r²SCAN run on S at the Rh(111)‖3C-SiC(111) coincidence interface, SiC being Si-terminated, ground-state solute site, one solute per 0.75 nm² of interface, lattice-matched at 4:3 surface cells with a 30° twist, SiC strained by 0.7% and 0.7% (remark: an idealized interface, with no sites tried inside the SiC) finished: shortest S–Rh interatomic distance involving the solute = 2.24 Å, net Bader charge of the S solute = -0.33 e, Voronoi volume of the S solute = 13.8 Å^3